Simulation summary

Crystal, Case, Theory, Remark, "Work function change upon coating (vacuum level shift, no band bending) [eV]"
(001) face of bare monoclinic WO3, "ordered monolayer of the sulfonic acid C4H10O3S (R-SO3H → RSO3* + H*, R = butyl, H* on a surface anion), 1-molecule cell, 1.84 molecules/nm²", r2SCAN+rVV10 on rev-vdW-DF2 geometries, "this kind of calculation missed its lab check; such changes were mostly too negative; protons moved, so the layer isn't quite the equation's product", -0.87